First-principles data

With PBEsol, we obtain for CoAg2Cu in P4/mmm (remark: without LO-TO splitting) a maximum zone-center phonon frequency (no LO-TO splitting) of 223 cm^-1.